Computed values

* Na2YBiSe4 (space group P2/m): HSE06 formation energy from the elements -1.4 eV atom⁻¹
* PtAuZn (space group I4mm): RPA@r²SCAN formation energy from the elements -0.3 eV atom⁻¹